Calculated properties

Q: What does r²SCAN give for interstitial H in amorphous In-La oxide (In:La = 5:1) (remark: a learned potential made the glass; not checked against measurements; leaves out levels buried in the valence band; some of its traps are shallow in r2SCAN, and may ionise in a larger cell)?
A: The standard deviation over sites of the occupied Kohn-Sham defect level, charge -1, hydroxyl beside two trapped electrons is 0.27 eV.

Task: estimate the HSE06 (relaxed in HSE06) result for an O vacancy in amorphous Ga-Sn oxide (Ga:Sn = 1:1) (remark: a learned potential made the glass; probably too shallow; leaves out levels buried in the valence band; some of its traps are shallow in r2SCAN, and may ionise in a larger cell).
Answer: standard deviation over sites of the occupied Kohn-Sham defect level, charge 0 0.40 eV